Ru4Si3Ge (R3), +2.4% uniaxial strain along [1-100]; DFT (r2SCAN); energy relative to the unstrained cell 6.334 meV/atom; uniaxial stress, positive in tension 6.230 GPa
Mg3Au2Zn (Cmmm), -2% uniaxial strain along [010]; DFT (r2SCAN); energy relative to the unstrained cell 2.328 meV/atom; uniaxial stress, positive in tension -1.800 GPa
21R-silicon carbide, -3% uniaxial deformation along [1-100], cell otherwise fixed; PET-MAD-S 1.6 (machine-learned potential); energy relative to the unstrained cell 13.68 meV/atom; uniaxial stress, positive in tension -14.43 GPa
CoSb2-type iridium pernitride, -2.25% biaxial (100) strain at constant perpendicular cell length; DFT-PBEsol (remark: doubtful: two programs disagree under PBEsol); energy relative to the unstrained cell 31.93 meV/atom
PbSnMgTe3 (Imm2), +3% biaxial strain in the (100) plane, other dimensions held; vdW-DF2; energy relative to the unstrained cell 11.00 meV/atom; mean in-plane stress, positive in tension 1.496 GPa
MgPbSSe (P-6m2), +1.6% biaxial strain in the (0001) plane, other dimensions held; SCAN; energy relative to the unstrained cell 4.867 meV/atom; mean in-plane stress, positive in tension 2.064 GPa
cubic TiFe4In (F-43m, #216), +0.8% biaxial strain parallel to (111); DFT (LDA) (remark: doubtful); energy relative to the unstrained cell 1.724 meV/atom; mean in-plane stress, positive in tension 2.871 GPa
monoclinic Cu2HfSSe2 (C2/m, #12), [010] axis strained uniaxially by +1.2%; BEEF-vdW; energy relative to the unstrained cell 0.760 meV/atom; uniaxial stress, positive in tension 1.002 GPa
tetragonal InN (indium(III) nitride) (P4_2/mnm, #136), -0.5% biaxial strain parallel to (001); GFN1-xTB (tight binding); energy relative to the unstrained cell 0.272 meV/atom; mean in-plane stress, positive in tension -0.494 GPa
rhombohedral Pb2ScBiO6 (R-3, #148), [0001] axis strained uniaxially by +1.5%; SevenNet-l3i5+D3(BJ) (machine-learned potential); energy relative to the unstrained cell 1.301 meV/atom; uniaxial stress, positive in tension 1.923 GPa
hexagonal Co4PdCu (P-6, #174), [11-20] axis strained uniaxially by +0.8%; EAM (force field); energy relative to the unstrained cell 0.329 meV/atom; uniaxial stress, positive in tension 1.113 GPa
stannite Cu2HgGeS4 (I-42m, #121), +2% biaxial strain parallel to (100); DFT (r2SCAN); energy relative to the unstrained cell 3.867 meV/atom; mean in-plane stress, positive in tension 1.544 GPa
trigonal Sr3Al3Si2SbO14 (P321, #150), -0.75% biaxial strain parallel to (0001); DFT (r2SCAN); energy relative to the unstrained cell 1.016 meV/atom; mean in-plane stress, positive in tension -1.430 GPa
tetragonal Mo5Ge3 (I4/mcm, #140), +0.75% shear, axes [100] and [001]; PET-OMat-S (machine-learned potential); energy relative to the unstrained cell 0.197 meV/atom; shear stress 0.559 GPa
monoclinic Fe2Pd5 (C2/c, #15), [010] axis strained uniaxially by -1.6%; EAM (force field); energy relative to the unstrained cell 1.815 meV/atom; uniaxial stress, positive in tension -2.605 GPa
trigonal SrPbH2O2ClBr (P3m1, #156), +1.6% uniaxial deformation along [11-20], cell otherwise fixed; CHGNet 0.3.0 (machine-learned potential); energy relative to the unstrained cell 0.681 meV/atom; uniaxial stress, positive in tension 0.673 GPa